Computed values

| compound | case | method | remark | reaction enthalpy ΔH at T = 298 K [eV] |
|---|---|---|---|---|
| reaction Ru(acac)2(CO)2(g) + 3/2 CH3OH(g) → Ru(s) + Hacac(g) + 3 CH3CHO(g) + 5/2 CO(g) | Hacac: acetylacetone (enol), acac: acetylacetonate | ωB97M(2) with measured sublimation enthalpies | the same calculation in ωB97M-V missed its lab check | 2.77 |
| reaction MoCp(CO)2(NO)(g) + 6 O2(g) → Mo(s) + 7 CO2(g) + 5/2 H2(g) + NO(g) | - | ωB97M(2) with measured sublimation enthalpies | the same calculation in ωB97M-V missed its lab check | -24.60 |
| reaction Ir(CH2CHCHCH2)Cp(g) + 1/2 H2(g) → Ir(s) + CpH(g) + CH2CHCHCH2(g) | - | ωB97M-V with measured sublimation enthalpies | this method missed its lab check | -0.26 |
| reaction Rh(acac)(CO)2(g) + 1/2 BH3(g) → Rh(s) + 1/2 BH2OC(CH3)(CHC(CH3)(O))(g) + 2 CHCOH(g) + 1/2 CO2(g) | acac: acetylacetonate | ωB97M(2) with measured sublimation enthalpies | the same calculation in ωB97M-V missed its lab check | 4.01 |
| the reaction 3 IrF6(g) + 19 SiH2I2(g) → Ir3Si5(s) + 9/2 SiF4(g) + 19/2 SiI4(g) + 19 H2(g) | - | CCSD(T) with measured sublimation enthalpies and rev-vdW-DF2's formation energy of the solid | - | -54.33 |
| reaction NiCp2(g) + 2 SiH4(g) → NiSi2(s) + 2 CpH(g) + 3 H2(g) | - | ωB97M-V with measured sublimation enthalpies and rev-vdW-DF2's formation energy of the solid | this method missed its lab check | -2.13 |